First-principles data

When orthorhombic Zr3NiO (Cmcm, orthorhombic) is calculated with r2SCAN, the root-mean-square displacement of zirconium atoms along a at 298 K is 0.066 angstrom, the RMS atomic displacement (Zr, b axis, 298 K) is 0.072 angstrom, the Zr c-axis RMS displacement at 298 K is 0.068 angstrom, the root-mean-square displacement of nickel atoms along a at 298 K is 0.114 angstrom, the RMS atomic displacement (Ni, b axis, 298 K) is 0.078 angstrom and the Ni c-axis RMS displacement at 298 K is 0.083 angstrom. We ran r2SCAN on tetragonal Sr4Al6MoO16 (I-4m2, tetragonal) and found that its largest electronic linear electro-optic coefficient r^el is 0.46 pm/V. We ran r2SCAN+rVV10 and r2SCAN on ZrS2 (P63mc) and found that its hole polaron coupling constant (Froehlich alpha) is 1.72, its polaron binding energy Ep (holes) is 70 meV, its polaron-renormalised hole mass is 1.4 mₑ and its mean LO phonon frequency ωLO is 39 meV. When p-type carriers in monoclinic CaMg(PO4)F (C2/c, monoclinic) is calculated with r2SCAN + SOC (remark: The holes are so heavy that they may hop rather than move in bands, which the calculation assumes), the S (600 K, doping 1e+18 cm⁻³) is 870 μV K⁻¹, the S (600 K, doping 1e+19 cm⁻³) is 672 μV K⁻¹, the S (600 K, doping 1e+20 cm⁻³) is 473 μV K⁻¹ and the S (600 K, doping 1e+21 cm⁻³) is 275 μV K⁻¹. When hexagonal Nd3CuSnS7 (P63, hexagonal) is calculated with r2SCAN (remark: signs depend on the cell's orientation), the lattice contribution to the linear electro-optic coefficient r33 is 1.58 pm/V, the lattice contribution to the linear electro-optic coefficient r13 is -1.17 pm/V, the lattice contribution to the linear electro-optic coefficient r51 is -0.68 pm/V and the lattice contribution to the linear electro-optic coefficient r41 is -0.08 pm/V. We ran r2SCAN on La2O2(SO4) (C2/c) and found that its vibrational free energy F_vib at T = 50 K is 76 meV/atom, its vibrational free energy F_vib at T = 100 K is 74 meV/atom, its vibrational free energy F_vib at T = 200 K is 63 meV/atom, its vibrational free energy F_vib at T = 298 K is 45 meV/atom, its vibrational free energy F_vib at T = 600 K is -44 meV/atom and its vibrational free energy F_vib at T = 1000 K is -215 meV/atom. When holes in Cs2S3 (Cmc21) is calculated with r2SCAN + SOC (remark: The undoped crystal's own electrons and holes change the coefficient by 10 μV/K or more up to 10¹⁸ per cm³ at 900 K, and the second set's often at heavier doping and lower temperature too. Those values hang on the gap, and on giving electrons and holes the same relaxation time. r2SCAN usually makes a gap too narrow. HSE06 gives these bands a gap of 2.41 eV; The holes are so heavy that they may hop rather than move in bands, which the calculation assumes), the S (600 K, doping 1e+18 cm⁻³) is 767 μV K⁻¹, the S (600 K, doping 1e+19 cm⁻³) is 569 μV K⁻¹, the S (600 K, doping 1e+20 cm⁻³) is 370 μV K⁻¹ and the S (600 K, doping 1e+21 cm⁻³) is 170 μV K⁻¹. We ran r2SCAN on forsterite (Mg2SiO4) (Pnma) and found that its highest polar LO phonon frequency is 1076 cm^-1. When rhombohedral KZn2(BO3)Br2 (R32, rhombohedral) (at T = 300 K) is calculated with r2SCAN, the frequency below which phonons contribute 50% of κL in 100 nm grains is 51 cm^-1 and the frequency below which phonons contribute 90% of κL in 100 nm grains is 153 cm^-1. We ran r2SCAN on HfGeO4 (I41/amd) (at 600 K) and found that its cutoff frequency for 50% of the phonon heat transport is 78 cm^-1 and its cutoff frequency for 90% of the phonon heat transport is 263 cm^-1. We ran r2SCAN on cubic potassium trifluorozincate (at T = 300 K) and found that its cutoff frequency for 50% of the phonon heat transport is 95 cm^-1 and its cutoff frequency for 90% of the phonon heat transport is 244 cm^-1. We ran r2SCAN on CuGaS2 (Pmn21) (at 300 K) and found that its heat-carrier mean free path (median) is 120 nm, its median group velocity of heat-carrying phonons is 2.6 km s⁻¹ and its median relaxation time τ of the heat carriers is 40 ps. We ran r2SCAN + SOC on BaSrGe (Pnma) (remark: The undoped crystal's own electrons and holes change the coefficient by 10 μV/K or more up to 10¹⁸ per cm³ at 300 K, up to 10¹⁹ at 600 K and up to 10²⁰ at 900 K, and the second set's often at heavier doping and lower temperature too. Those values, of which some even have their sign reversed, hang on the gap, and on giving electrons and holes the same relaxation time. r2SCAN usually makes a gap too narrow. HSE06 gives these bands a gap of 0.36 eV) and found that its thermopower of the undoped material at 300 K assuming DOS-proportional scattering is -230 μV K⁻¹, its thermopower of the undoped material at 600 K assuming DOS-proportional scattering is -131 μV K⁻¹ and its thermopower of the undoped material at 900 K assuming DOS-proportional scattering is -100 μV K⁻¹. We ran r2SCAN+U and HSE06 on triclinic V4O7F5 (P1, triclinic) (remark: signs depend on the cell's orientation) and found that its piezoelectric strain constant d21 is -6.7 pC/N, its piezoelectric strain constant d22 is 2.2 pC/N, its piezoelectric strain constant d23 is 2.4 pC/N, its piezoelectric strain constant d24 is -29.7 pC/N, its piezoelectric strain constant d25 is 15.7 pC/N and its piezoelectric strain constant d26 is 21.8 pC/N. When PdGaF6 (P-1) is calculated with r2SCAN, the vibrational free energy F_vib at T = 50 K is 55 meV/atom, the vibrational free energy F_vib at T = 100 K is 53 meV/atom, the vibrational free energy F_vib at T = 200 K is 42 meV/atom, the vibrational free energy F_vib at T = 298 K is 23 meV/atom, the vibrational free energy F_vib at T = 600 K is -74 meV/atom and the vibrational free energy F_vib at T = 1000 K is -259 meV/atom. We ran r2SCAN + SOC on n-type conduction in monoclinic TlBa2(OH)7 (C2/c, monoclinic) and found that its (S²σ/τ)_max at T = 300 K is 2.9 ×10¹⁰ W/(m K² s), its (S²σ/τ)_max at T = 600 K is 8.1 ×10¹⁰ W/(m K² s) and its (S²σ/τ)_max at T = 900 K is 14 ×10¹⁰ W/(m K² s).